IGZO in P2/m, nitrogen replacing oxygen (N_O), ordered cations, at the O site with nearest neighbours 2 Ga + 2 Zn (d_avg = 2.03 Å), spin moment 1 μB in the 0 charge state and 0 μB in the -1 charge state by HSE06 hybrid DFT -> (0/−1) charge transition level above the VBM 2.14 eV, (0/−1) charge transition level below the CBM 0.88 eV
zincblende GeSi, platinum replacing silicon (Pt_Si) by r2SCAN with HSE06 band edges (remark: spin-orbit coupling matters here, and is left out; less sure for a partly filled d or f shell) -> (+1/0) charge transition level above the VBM 0.30 eV, (+1/0) charge transition level below the CBM 0.79 eV, (0/−1) charge transition level above the VBM 0.81 eV, (0/−1) charge transition level below the CBM 0.28 eV
quartz (silica) in P3₂21, sulfur replacing oxygen (S_O), total magnetic moment 0 μB for q = +2 and 1 μB for q = +1 by HSE06 hybrid DFT (remark: it has rearranged away from the named sites; the same atoms are lower as another defect) -> (+2/+1) charge transition level above the VBM 0.08 eV, (+2/+1) charge transition level below the CBM 7.74 eV
Fe substitution at W paired with a neighbouring H adatom, free-standing 2D 2H-WS₂ by rev-vdW-DF2 (remark: such values missed their lab check) -> (+1/0) charge transition level above the VBM 0.46 eV, (+1/0) charge transition level below the CBM 1.40 eV, absolute (+1/0) transition level (vacuum level = 0) -5.47 eV, (0/−1) charge transition level above the VBM 1.47 eV, (0/−1) charge transition level below the CBM 0.39 eV, absolute (0/-1) transition level (vacuum level = 0) -4.46 eV
YAG (YAG), tantalum interstitial (Taᵢ) by r2SCAN with HSE06 band edges (remark: a lower state may be missing; spin-orbit coupling matters here, and is left out; less sure for a partly filled d or f shell; the host's gap may be too narrow) -> (+2/+1) charge transition level above the VBM 5.08 eV, (+2/+1) charge transition level below the CBM 1.18 eV, (+1/−1) charge transition level above the VBM 5.64 eV, (+1/−1) charge transition level below the CBM 0.61 eV
monoclinic zirconium dioxide in P2₁/c, oxygen monovacancy next to silicon replacing zirconium (V_O–Si_Zr), lowest-energy structure taken separately for each charge by r2SCAN meta-GGA (remark: not checked against measurements) -> (0/−1) charge transition level above the VBM 3.69 eV, shift per unit pressure of the (0/-1) defect level measured from the valence band edge, ET − EV 7 meV/GPa, pressure coefficient of the depth of the (0/-1) charge transition level below the conduction band edge -7 meV/GPa
cubic BAs in F-43m, interstitial Mg by HSE06 hybrid DFT (remark: a lower state may be missing; a less sure level; may be too deep; this method missed its lab check) -> (+2/+1) charge transition level above the VBM 1.49 eV, (+2/+1) charge transition level below the CBM 0.33 eV, (+1/0) charge transition level above the VBM 1.81 eV, (+1/0) charge transition level below the CBM 0.01 eV
3R-MoS2 in R3m, interstitial H by DD-RSH-CAM (remark: a lower state may be missing; a charge may not be stable; not checked against measurements) -> (+1/0) charge transition level above the VBM 0.91 eV, (+1/0) charge transition level below the CBM 0.47 eV, (0/−1) charge transition level above the VBM 1.12 eV, (0/−1) charge transition level below the CBM 0.27 eV
wurtzite CdSe in P63mc, As on Cd's site by HSE06 hybrid DFT (remark: spin-orbit coupling matters here, and is left out; a charge may not be stable) -> (+2/+1) charge transition level above the VBM 0.10 eV, (+2/+1) charge transition level below the CBM 1.49 eV
an extra Cu atom in densified amorphous SiO2, mean over cells' lowest sites by r2SCAN meta-GGA (remark: not checked against measurements; the glass is a bond-switching model) -> (+2/+1) charge transition level above the VBM 0.55 eV, (+1/−1) charge transition level above the VBM 4.17 eV
monoclinic HfO2 in P21/c, Cr on Hf's site by HSE06 hybrid DFT (remark: less sure for a partly filled d or f shell; the host's gap may be too narrow; this method missed its lab check) -> (+1/0) charge transition level above the VBM 0.71 eV, (+1/0) charge transition level below the CBM 4.97 eV, (0/−1) charge transition level above the VBM 1.46 eV, (0/−1) charge transition level below the CBM 4.22 eV, (−1/−2) charge transition level above the VBM 4.52 eV, (−1/−2) charge transition level below the CBM 1.16 eV
carbon in Fd3̄m, substitutional fluorine (F_C), total magnetic moment 1 μB for q = +2 and 0 μB for q = +1 by r2SCAN meta-GGA (remark: may be a broken-symmetry spin state; one charge would lose its carrier to a band; this method missed its lab check) -> (+2/+1) charge transition level above the VBM -0.23 eV, (+2/+1) charge transition level below the CBM 4.59 eV
Al1 As4 In3 in P4̄3m, nickel replacing aluminum (Ni_Al), chemically ordered alloy by HSE06 hybrid DFT (remark: spin-orbit coupling matters here, and is left out; less sure for a partly filled d or f shell; this method missed its lab check) -> (0/−1) charge transition level above the VBM 0.16 eV, (0/−1) charge transition level below the CBM 0.88 eV
O-site N in amorphous In-Ga mixed oxide ([In]:[Ga] = 1:5), on a fourfold-coordinated O site with Ga (1.91, 2.06, 2.07 Å) and In (2.33 Å) neighbors in the pristine host by HSE06 hybrid DFT (remark: a learned potential made the glass; not checked against measurements, and a related check on crystals missed; one site in one model) -> (+1/−1) charge transition level above the VBM 1.55 eV
diamond-cubic Ge in Fd-3m, N on Ge's site, net spin 1 μB at charge 0 and 0 μB at charge -1, in a metastable form at charge 0 by r2SCAN meta-GGA (remark: this method missed its lab check) -> (0/−1) charge transition level above the VBM 0.20 eV, (0/−1) charge transition level below the CBM 0.25 eV
wurtzite indium nitride in P6₃mc, ruthenium replacing indium (Ru_In) by HSE06 hybrid DFT (remark: an unsure finite-size correction; less sure for a partly filled d or f shell; this method missed its lab check) -> (+3/+2) charge transition level above the VBM 0.30 eV, (+3/+2) charge transition level below the CBM 0.37 eV
hexagonal gallium nitride, platinum interstitial (Ptᵢ), total magnetic moment 1 μB for q = +1 and 0 μB for q = 0 by HSE06 hybrid DFT -> (+1/0) charge transition level above the VBM 1.16 eV, (+1/0) charge transition level below the CBM 2.06 eV
α-tin monoxide, chlorine interstitial (Clᵢ) by DD-RSH-CAM + a hydrogenic model with r2SCAN's band mass (remark: an unsure finite-size correction; a lower state may be missing; the host's gap may be too wide; this method missed its lab check) -> (+1/0) charge transition level above the VBM 0.49 eV, (+1/0) charge transition level below the CBM 0.01 eV
wurtzite cadmium sulphide in P6₃mc, tantalum replacing cadmium (Ta_Cd) by G0W0 from r2SCAN + r2SCAN+rVV10 relaxation energies (remark: spin-orbit coupling matters here, and is left out; less sure for a partly filled d or f shell; an unsure finite-size correction; not converged with the cell's size; not checked against measurements) -> (+3/+2) charge transition level above the VBM 1.25 eV
w-aluminum nitride, rhenium replacing aluminum (Re_Al), lowest-energy structure taken separately for each charge by HSE06 hybrid DFT (remark: not checked against measurements) -> (+1/0) charge transition level above the VBM 3.19 eV, shift per unit pressure of the (+1/0) defect level measured from the valence band edge, ET − EV 0 meV/GPa, pressure coefficient of the depth of the (+1/0) charge transition level below the conduction band edge 44 meV/GPa
adatom of F on free-standing puckered monolayer SnS by r2SCAN+rVV10 (remark: one charge is never the lowest in HSE06 (negative U); such values missed their lab check) -> (+1/0) charge transition level above the VBM 0.78 eV, (+1/0) charge transition level below the CBM 1.09 eV, absolute (+1/0) transition level (vacuum level = 0) -4.17 eV, (0/−1) charge transition level above the VBM 0.55 eV, (0/−1) charge transition level below the CBM 1.32 eV, absolute (0/-1) transition level (vacuum level = 0) -4.40 eV
α-germanium telluride, boron interstitial (Bᵢ) by r2SCAN+rVV10 with HSE06 band edges (remark: a lower state may be missing; spin-orbit coupling matters here, and is left out; a charge may not be stable; this method missed its lab check) -> (−2/−3) charge transition level above the VBM 0.43 eV, (−2/−3) charge transition level below the CBM 0.29 eV
alpha-beryllium oxide, tantalum replacing beryllium (Ta_Be) by G0W0 from r2SCAN + r2SCAN relaxation energies (remark: spin-orbit coupling matters here, and is left out; less sure for a partly filled d or f shell; an unsure finite-size correction; the host's gap may be too narrow; not converged with the cell's size; not checked against measurements) -> (+3/+2) charge transition level above the VBM 4.01 eV
an extra Al atom in amorphous SiO2 with one OH group to six Si, mean over cells' lowest sites by r2SCAN meta-GGA (remark: not checked against measurements; the glass is a bond-switching model) -> (+3/+1) charge transition level above the VBM 0.90 eV